Task: estimate the DFT-r2SCAN result for an O atom (bonded to 1 In, 1 Ga and 2 Zn; 3.67 Å from the defect) at interstitial H (charge +1; as a hydroxyl; nearest metals Zn at 2.4 Å, Zn at 2.5 Å, In at 2.8 Å, Ga at 3.0 Å and In at 3.1 Å) in amorphous oxide with a metal composition of In:Ga:Zn = 2:1:2 (remark: such values missed their lab check; a learned potential made the glass).
Answer: quadrupole coupling C_Q of ¹⁷O 2.30 MHz and field-gradient asymmetry η 0.67

Task: estimate the HSE06 on r2SCAN geometries result for an O atom (bonded to 3 In and 1 Zn; 3.23 Å from the defect) at interstitial H (charge -1; as H on metal; nearest metals Zn at 1.7 Å, In at 1.9 Å, In at 2.8 Å, Zn at 3.0 Å and Zn at 3.2 Å) in amorphous oxide with a metal composition of In:Ga:Zn = 3:1:2 (remark: such values missed their lab check; a learned potential made the glass; usually not the lowest form at this charge; includes a lasting rearrangement of the glass).
Answer: quadrupole coupling C_Q of ¹⁷O 1.39 MHz